DFT results

At the LDA level, rocksalt CaO with 8 Ca replaced by Be in a supercell of 16 formula units (single stress-free SQS, space group P1, pseudocubic axes a ≤ b ≤ c, single-domain response at 0 K and constant strain) (remark: the same calculation in r2SCAN+rVV10 missed its lab check; the rock-salt cell is probably only metastable; the rock-salt cell is partly reconstructed) shows a minimum principal static relative permittivity of 8.49, a principal static dielectric constant ε2 (ε1 ≤ ε2 ≤ ε3) of 9.77 and a largest principal static dielectric constant of 11.9. At the ωB97M-V/C-PCM//B3LYP-D4 level, rupture of the Hf-O bond in Hf(OH)3-OZr(OH)3, a doped or mixed HfO2 cluster model, by HCl (aq) (explicit solvation by 3 extra waters, 1 molar etchant in preassociated form, bond from metal to entering group formed first) (remark: this method missed its lab check; the metal has fewer neighbors than in many solids, so may react far more easily than its film; the metal may hold too few waters; ωB97M-V's barriers on metals are below measured ones; forms with a further bridge, which can be much lower, were left out) shows a Gibbs free energy barrier at 25 °C (largest rise from the reactants or any preceding minimum) of 64.5 kJ mol⁻¹ and a lg(k/s⁻¹) per bond from Eyring theory at 25 °C and c(preassociated etchant) = 1 mol/L of 1.5. At the HSE06 level, Ga on Hf's site next to Ga on Hf's site in HfZrO4 [Pc] (polar orthorhombic phase, Hf and Zr in alternate (001) planes, charge -1, spin 1/2, about C1 symmetry, nucleus: O with 2 Hf at 2.04 to 2.14 Å and 1 Zr at 2.15 Å, 4.92 Å from the atom with the most spin) (remark: this charge is never the stable one) shows a ¹⁷O Fermi contact term of -3.25 MHz, an anisotropic ¹⁷O hyperfine coupling constant b (A∥ = a + 2b) of -2.83 MHz, a ¹⁷O quadrupole coupling constant of 1.44 MHz, an EFG asymmetry (Vxx − Vyy)/Vzz of 0.49, a net unpaired spin inside the atomic Voronoi polyhedron of 0.016 electrons and a p-orbital spin population in the atom's PAW sphere of 0.014 electrons. At the r2SCAN+rVV10 level, 4H polytype SiC(11-20), adsorbed H coverage 14.9 nm⁻² on the initially clean surface (periodic surface cell, 1.07 nm² in area) shows an initial mean Bader charge of surface C later bonded to 1 added H of -2.76 e, a Q_Bader (mean, after modification) of surface C bonded to 1 added H of -2.21 e, an avg. C-Si back bond length, surface before modification, intact bonds, surface C with 1 added H of 1.793 angstrom and a final mean length of surviving C–Si back bonds at surface C coordinated by 1 added H of 1.870 angstrom. At the LAK on r2SCAN geometries level, an O atom (bonded to 3 In and 1 Ga; 3.70 Å from the defect) at interstitial H (charge -1; as a hydroxyl; nearest metals In at 2.6 Å, In at 2.6 Å, In at 2.6 Å, Ga at 2.8 Å and In at 2.9 Å) in amorphous In-Ga-O with In:Ga = 2:1 (remark: such values missed their lab check; a learned potential made the glass; it may ionize in a larger cell; metals trap two of the electrons, and in HSE06 such forms are almost never as stable as charge +1) shows a C_Q (e²qQ/h) of ¹⁷O of 2.50 MHz. At the PBEsol ΔSCF on HSE06 geometries level, a Si atom (bonded to 4 Si at 2.35 to 2.38 Å; 3.8 Å from the defect's centre; 9.3 Å into the Si from the interface) at a Si vacancy (charge 0; 9.3 Å into the Si from the interface) in a stack of (001)Si/Si3N4 structure (remark: atoms' shifts narrowly missed their lab check; one small model of the interface; the frozen core made Si's shifts 12% too large in test molecules) shows a Si 2p core-level shift (CLS) referenced to the same atom in the defect-free cell of -0.15 eV, a Si 2p core-level shift in the initial-state approximation, with respect to the same atom in the absence of the defect of -0.08 eV and a screening part of the defect-induced Si 2p core-level shift (same atom, with vs. without the defect) of -0.07 eV. According to RPBE, a cluster of 4 Sn atoms on W(110) precovered with 0.5 ML of O at threefold sites in a (2×1) pattern (no reaction with the surface) (remark: the same calculation in r2SCAN+rVV10 missed its lab check; a larger cell may hold a lower, longer shape; the flat form isn't level) has a heaped or upright minus flat-lying energy difference of 0.19 eV. According to r2SCAN, C on O's site next to Si on Al's site in alpha-Al2O3 [R-3c] (charge +2, C1 symmetry, local vibrational mode: the only one, shared by the defect's C and Si) (remark: its lab check passed, but had no case like this) has a vibrational frequency in the harmonic approximation of 932 1/cm, an ω_harm (80-site cell, 1 k-point) of 947 1/cm, an ω_harm (¹²C → ¹³C at the defect's C) of 909 1/cm and a harmonic vibrational frequency with silicon-30 substituted for the defect's silicon-28 atom of 927 1/cm.